tetragonal Zn₄MnSe₅ (I4̄)
functional: r2SCAN+rVV10
magnetic moment: 0.00 μB/atom

monoclinic CuAu₂Zn₆ (C2/m)
functional: r2SCAN
states at Fermi level with spin-orbit coupling: 0.22 per eV per atom

Ba2AgAs (R-3m)
functional: r2SCAN+rVV10
electron effective mass: 0.37 m_e

Au6GaSi (P-1)
functional: r2SCAN
states at the Fermi level per eV per atom of its element (Au 5d): 0.10
states at the Fermi level per eV per atom of its element (Ga 4s): 0.14
states at the Fermi level per eV per atom of its element (Ga 4p): 0.34
states at the Fermi level per eV per atom of its element (Si 3p): 0.46

ZrPt6Zn5 (Cmmm)
functional: r2SCAN
states at Fermi level with spin-orbit coupling: 0.21 per eV per atom
cohesive energy with spin-orbit coupling: 4.35 eV/atom

tetragonal ZnFeSnO₄ (P4₁22)
functional: r2SCAN+U
shear modulus: 60.8 GPa
Young's modulus: 162 GPa
Poisson ratio: 0.33
density: 6.14 g/cm³
hydrostatic bulk modulus: 161 GPa
universal anisotropy index: 0.27

NiP5O14 (P21/c)
functional: r2SCAN+U
distance to the next valence band of its spin: 0.00 eV
distance to the valence top of the other spin: 0.06 eV

Ag2Ta2O7 (Fd-3m)
functional: HSE06
calculated band gap: 0.00 eV